First-principles data

Q: What does B3LYP-D4/C-PCM give for the second transition state in the aqueous cleavage of the Si-P bond of SiF3-PH2 (a cluster model of phosphorus-doped silicon) by HF2⁻ (3 further explicit waters, etchant at 1 mol/L, associative path; at this point: Si-F forms and H transfer)?
A: The Si–P(leaving group) distance is 2.316 angstrom, the modulus of the imaginary frequency ωi is 102 cm-1, the Si···F distance for the bond being formed is 2.408 angstrom and the angle between the incoming and leaving groups at the reaction center is 83 degrees.

Task: estimate the B3LYP-D4/C-PCM result for the intermediate in the aqueous cleavage of the Si-P bond of SiH2(OH)-PH2 (a cluster model of phosphorus-doped silicon) by acid hydrolysis with H3O⁺ (3 further explicit waters, etchant at 1 mol/L, direct path with no adduct; at this point: with the bond whole).
Answer: Si–P(leaving group) distance 2.322 angstrom